r2SCAN+D3(BJ) predicts that In4Se5S3 in Cm (ordered Cm structure with 52% unlike-atom pairs) has a volume per atom of 24.8 Å3/atom.
PBEsol gives Pb3Sn3S2Te4 in P4mm a formation energy per atom of -0.34 eV per atom.
r²SCAN gives MgIrSn2 in Cmcm (-1.5% axial strain in the [001] direction) a lattice parameter a of 4.116 Å, a lattice parameter b of 9.873 Å, a c of 7.996 Å, a theoretical density of 9.279 g/cm^3, a mean nearest-neighbour (NN) spacing of 2.747 Å and a min. Ir–1NN distance of 2.728 Å.
PBEsol gives MgZrPdAg in F-43m (same cell size and shape as MgZrPdZn) a theoretical VBM–CBM gap of 0.00 eV.
r²SCAN predicts that Pt5Ge in C2/m (remark: doubtful: it includes the strain energy of another functional's geometry) has a formation energy per atom of -0.13 eV per atom.
PBEsol predicts that Au2AlInS4 in P222_1 has a volume per atom of 21.9 Å3/atom.
LDA gives VTaCS2 in P3m1 a density of states within about 0.2 eV of the Fermi energy of 0.281 states/eV per atom.
SG4 gives Li3AuS2 in R32 a stiffness matrix element C11 of 41.24 GPa, a stiffness matrix element C12 of 29.78 GPa, a stiffness matrix element C13 of 19.98 GPa, a stiffness matrix element C33 of 33.72 GPa and a stiffness matrix element C44 of -3.37 GPa.
LDA predicts that AgVI4 in C2 (remark: doubtful) has a CBM effective mass of 2.09 m_0.
HSE06 gives La4Y3AlO12 in P-1 (under biaxial strain of +2.4% in the (100) plane, other dimensions fixed) a theoretical smallest valence-to-conduction band gap at the same k-point of 5.880 eV.
PBEsol predicts that HgTlN3O6 in R3 has a volume per atom of 14.7 Å3/atom.
PBEsol gives ZrNi3Ge2Si2 in Pm (remark: without LO-TO splitting) a highest optical phonon frequency at Γ of 403 cm^-1.
SevenNet-l3i5 (machine-learned potential) gives Ca2ScIn9 in I4/mmm a volume per atom of 25.3 Å3/atom.
HISS+SOC predicts that In8P7Sb in P-4m2 has a theoretical smallest valence-to-conduction band gap at the same k-point of 1.348 eV and a hole conductivity effective mass (directional harmonic mean) of 0.200 m_0.
HSE06 predicts that HfSnMo2O10 in P-1 has a volume per atom of 16.9 Å3/atom.
HSE06 gives PbMnWO6 in P312 (same cell size and shape as BaMnWO6) a theoretical VBM–CBM gap of 2.48 eV.
SevenNet-l3i5 (machine-learned potential) predicts that ScCuAlSn in Pmmm has a Voigt–Reuss–Hill shear modulus of 32.72 GPa, a VRH-averaged elastic modulus E of 86.71 GPa, a Poisson's ratio νH in the Hill approximation of 0.325, an isotropic aggregate VP of 4.675 km s⁻¹, a polycrystalline shear wave velocity of 2.381 km s⁻¹ and a θD^el of 301.6 K.
PBEsol gives BaFePdP2 in F222 a formation energy per atom of -0.81 eV per atom.
LDA predicts that Hf3TiS4Se4 in P-3m1 has a density of states within about 0.4 eV of the Fermi energy of 0.199 states/eV per atom.
HSE06 predicts that NbMoTe4 in P-3m1 ((0001)-plane biaxial strain: +2%) has a theoretical VBM–CBM gap of 0.00 eV.
WC predicts that Ge3NbO8 in Cmmm has a volume per atom of 9.7 Å3/atom.
MACE-MPA-0+D3(BJ) (machine-learned potential) predicts that AsSI in P-1 (remark: doubtful) has a volume per atom of 27.7 Å3/atom.
r²SCAN predicts that Sr2CuWO6 in C2/m has a formation energy per atom of -2.52 eV per atom.
SevenNet-0 (machine-learned potential) gives BaEuAg2Cu2Ge4 in C222 a formation energy per atom of -0.36 eV per atom.
r²SCAN gives Hf7SiC2N2 in Pmm2 a theoretical density of 11.85 g/cm^3, a mean nearest-neighbour (NN) spacing of 2.171 Å, a lattice parameter a of 3.221 Å, a lattice parameter b of 7.538 Å, a c of 7.674 Å and an average distance from the Si site to its 3 nearest neighbors of 2.254 Å.
r2SCAN+SOC gives NpAsS in P4/nmm a net magnetization of 1.19 Bohr magnetons per atom.
SG4 gives NiCo2Ge2 in P4/mbm (pressurized to 20 GPa) a density of states within about 0.2 eV of the Fermi energy of 0.636 states/eV per atom.
TM gives Ta3SnSi in Cmmm (remark: doubtful: the cell isn't fully relaxed) a volume per atom of 17.4 Å3/atom.
GW (G₀W₀@r2SCAN) gives Sn3Si3N8 in C2 a theoretical VBM–CBM gap of 2.84 eV.
r2SCAN+SOC gives BaRh3Sn2 in P6/mmm a density of states within about 0.2 eV of the Fermi energy of 0.340 states/eV per atom.
r²SCAN gives ReAgF6 in R-3 a formation energy per atom of -2.02 eV per atom.
r²SCAN predicts that BTl3Al3Sb7 in R3m has a theoretical VBM–CBM gap of 0.00 eV.